Calculated properties

1. monoclinic HfO2, point defect Cr(Hf), charge -2, spin 2, about C1 symmetry, nucleus: Hf with 7 O at 2.04 to 2.28 Å, 3.48 Å from the atom with the most spin, mean of 2 alike: PBEsol on HSE06 geometries (remark: hardly checked against measurements for such a metal; the isotropic part lacks core polarization) isotropic ¹⁷⁷Hf hyperfine coupling a 2.03 MHz, axial ¹⁷⁷Hf hyperfine coupling b (A∥ = a + 2b) 0.10 MHz